Simulation summary

| compound | space group | case | method | result |
|---|---|---|---|---|
| Al₃PSb₂ | P3m1, trigonal | - | DFT-LDA | volume per atom 25.4 Å³/atom |
| CsRbH2Te2 | Pm | - | DFT (PBEsol) | calculated energy band gap 2.33 eV |
| Y₂Ga₂Al₃As₇ | R3m, rhombohedral | - | DFT (PBEsol) | formation energy per atom -0.48 eV/atom |
| InGa₃P₂Sb₂ | Pm, monoclinic | - | SevenNet-l3i5 (machine-learned potential) | bulk modulus B 51 GPa |
| TaMoS₃Te | P3m1, trigonal | -2% biaxial strain in the (0001) plane | r²SCAN+D3(BJ) | ε_zz (z normal to the (0001) plane) 0.879 % |
| LiC2S2 | C2/m | - | DFT (PBEsol) | reciprocal of the direction-averaged inverse hole effective mass 0.710 m_0; isotropic shear modulus μ (Hill approximation) 6.80 GPa; Young's modulus (Voigt–Reuss–Hill average) 18.24 GPa; Hill-averaged Poisson ratio 0.341; longitudinal sound speed in the polycrystalline material 4.010 km s⁻¹ |
| KInO2 | P-3m1 | - | r2SCAN meta-GGA | formation energy per atom -1.79 eV/atom |
| BaSrAu₄Ag₂Zn₄ | C2/m, monoclinic | at 1.5 GPa | DFT (PBEsol) | near-Fermi-level density of states (DOS, window half-width ≈ 0.4 eV) 0.356 states/eV per atom |